rev-vdW-DF2 predicts that an adsorbed SiF layer on the Si-terminated (021) surface of C49-phase TiSi₂ (lattice constants a < c < b) (1.36 nm² of surface per periodic cell) (remark: not checked against measurements; at best metastable in rev-vdW-DF2) has an adlayer energy of formation normalized per adsorbate, 13.3 adsorbates per nm², reference gases HF, SiH₄ and H₂ of -1.14 eV.